amorphous indium gallium zinc oxide with an atomic ratio of In:Ga:Zn = 1:1:4, O atom (bonded to 1 Ga and 3 Zn; 3.20 Å from the defect) at an O vacancy holding two H (charge +2; as one H on metal and a hydroxyl; the missing O was bonded to 2 Ga and 1 Zn; nearest metals Ga at 1.8 Å, Zn at 1.9 Å, Ga at 2.0 Å, Ga at 3.2 Å and Ga at 3.4 Å); HSE06 on r2SCAN geometries (remark: such values missed their lab check; a learned potential made the glass); ¹⁷O QCC (C_Q): -2.16 MHz
the reaction BCl2* → BCl* + Cl* on W(110); r2SCAN+rVV10//rev-vdW-DF2 (remark: not checked against measurements); reaction energy relative to isolated adsorbed species, without coadsorbate interactions: -1.31 eV
gas-phase reaction InBr3 + H2O → InBr2(OH) + HBr; PBE0-D3(BJ) (remark: not checked against measurements); reaction enthalpy at 298 K: 103.8 kJ mol⁻¹; entropy of reaction, ΔS_rxn (T = 298 K, P = 1 bar): 14 J/(mol K)
non-crystalline SiO2 with 4.1 surface OH groups per square nanometer, tricarbonyl(1,3-cyclohexadiene)ruthenium adsorbed on a full inhibitor layer of butylphosphonic acid (bound by BuPO3H2 + OH* → PC4H10O3* + H2O; 3.4 per nm²), 1.45 nm² cell; transition-state theory on HSE06-D3(BJ)//r2SCAN+rVV10 (remark: not checked against measurements; one patch of a glass that a learned potential made; the slab has a lower form; with estimated vibrations); k_B T² d ln k_des/dT for molecular desorption at 250 °C: 0.53 eV; log10 of the molecular desorption rate constant in s⁻¹ at 150 °C: 11.7; log10 of the molecular desorption rate constant in s⁻¹ at 250 °C: 12.9
3-layer stack of WSi2N4 in AbBcBbA BaAcAaB AbBcBbA stacking, sites lettered from the bottom, anions in capitals; HSE06 on r2SCAN+rVV10 geometries (remark: not checked against measurements); VBM at Γ relative to the vacuum level above: -5.491 eV; proportion of the valence-band-edge state localised in layer 1 from the bottom: 22 %; proportion of the valence-band-edge state localised in layer 2 from the bottom: 56 %; proportion of the valence-band-edge state localised in layer 3 from the bottom: 22 %; CBM energy at the K point referenced to the top-surface vacuum level: -2.826 eV; proportion of the conduction-band-edge state localised in layer 1 from the bottom: 11 %
gas-phase reaction TeHEt → TeH2 + C2H4; ωB97M-V//PBE0-D3(BJ) (remark: not checked against measurements); reaction enthalpy at 298 K: 92.8 kJ mol⁻¹; Δ_rG (298 K, 1 bar): 53 kJ mol⁻¹; Δ_rG (500 K, 1 bar): 27 kJ mol⁻¹; Δ_rG (700 K, 1 bar): 0.0 kJ mol⁻¹
gaseous Rh(C4H6)⁻, singlet, anion of: (butadiene)rhodium; ωB97X-D3(BJ) (remark: a ground state's spin is unsure); vibrational zero-point energy: 2.289 eV
amorphous Si3N4 surface with 4.3 NH2 nm⁻² and 4.3 NH nm⁻², reaction [C6H5S]* + MoO2Cl2 → Cl* + [C6H5S]MoO2Cl at a full inhibitor layer of benzenethiol (bound by PhSH + NH2* → C6H5S* + NH3; 3.4 per nm²), less one molecule per cell,, 1.16 nm² cell; r2SCAN+rVV10 (remark: one patch of a glass that a learned potential made; the slab has a lower form); reacting Mo-S distance at the transition state: 2.57 angstrom; reacting Cl-Si distance at the transition state: 2.81 angstrom; reacting Mo-Cl distance at the transition state: 2.72 angstrom; reacting S-Si distance at the transition state: 2.76 angstrom
cadmoselite (cadmium selenide), substitutional La on the Cd site (La_Cd), with the pure elements as reservoirs; r2SCAN+rVV10 with HSE06 band edges (remark: not checked against measurements); formation energy with the Fermi level at midgap: -3.06 eV; most stable charge state with the Fermi level at midgap: 1 e
the gas-phase dissociative electron attachment e⁻ + MgEt2 → MgEt⁻ + C2H5; r2SCAN-D4//ωB97X-D3(BJ) (remark: not checked against measurements); thermochemical onset at 0 K: 1.28 eV
bare Co(0001) slab, Hf atom (in Cl3Hf; bonded to 3 Cl, and to 2 Co of the surface) of the adsorbed product of the step HfCl4 → HfCl3* + Cl*, coverage 1.19 per nm²; r2SCAN ΔSCF on r2SCAN+rVV10 geometries (remark: not checked against measurements; the product may have lower forms; less sure for a transition metal in a compound); Hf 4f7/2 CLS relative to Hf coordinated to 4 Cl in an isolated HfCl4 molecule, with the pre-adsorption surface work function added: -3.48 eV; Hf 4f7/2 BE shift due to initial-state effects, relative to Hf with bonds to 4 Cl in HfCl4 vapor, with the adsorbate-free surface's WF added: -0.57 eV; relaxation contribution to the Hf 4f7/2 chemical shift relative to Hf bonded to 4 Cl in the free HfCl4 molecule, after addition of the adsorbate-free substrate's work function: -2.91 eV
Ga-Zn-O in the amorphous phase (Ga:Zn at. ratio 1:2), Zn atom (bonded to 4 O; 2.99 Å from the defect) at interstitial H (charge +1; as a hydroxyl; nearest metals Zn at 2.3 Å, Ga at 2.4 Å, Ga at 2.8 Å, Zn at 3.0 Å and Zn at 3.1 Å); HSE06 on r2SCAN geometries (remark: such values missed their lab check; a learned potential made the glass; includes a lasting rearrangement of the glass; the sign means little, as η is near 1); C_Q(⁶⁷Zn): -28.8 MHz
polar orthorhombic (Pca21) ZrO2 with Ce on 6.25% of the cation sites, (001) film at -1% biaxial strain, one quasi-random Zr30Ce2O64 cell, uniform polarization reversal through the tetragonal structure; LDA (remark: not checked against measurements); energy barrier to polarisation reversal, ΔE_b: 27.0 meV per formula unit; reaction energy of polarization switching, E_final − E_initial, without dopant rearrangement: 2.6 meV per formula unit; switched charge density along c divided by two (P_s): 55.5 μC cm⁻²
Rh(211) with adsorbed CF2C(O)O; rev-vdW-DF2; shortest interfacial O–Rh bond, adsorbate O to surface Rh: 2.10 angstrom; shortest interfacial C–Rh bond, adsorbate C to surface Rh: 2.08 angstrom; d_O–C of the adsorbed species: 1.27 angstrom; C-C bond length of the adsorbed species: 1.54 angstrom; d_C–F of the adsorbed species: 1.38 angstrom
polar orthorhombic (Pca21) ZrO2 with Y on 6.25% of the cation sites and Nb on 6.25% of the cation sites, (001) film at 0% biaxial strain, one quasi-random Zr28Y2Nb2O64 cell, single domain, axis 1 the long one and 3 along the polarization as counted from fluorite; r2SCAN (remark: not checked against measurements); e33: -1.59 C m⁻²; e31: -2.21 C m⁻²; e32: -2.00 C m⁻²; e15: -0.33 C m⁻²; e24: 0.80 C m⁻²
CH2CCHCCH* → CH2CCHCC* + H* on Al/Rh-terminated RhAl(110); r2SCAN+rVV10//rev-vdW-DF2 (remark: the same calculation in rev-vdW-DF2 missed its lab check); forward activation barrier from the adsorbed reactant: 1.25 eV; transition-state energy relative to the gas-phase reactant: -2.44 eV